Computed values

Calculations on ZrSc3Co8Al4 intermetallic (Pm-3m) with HSE12s (remark: doubtful: the reference from which the result counts may be unsound) yield an energy of mixing from ZrCo2Al and ScCo2Al in the Pm-3m structure of -400.6 meV/atom.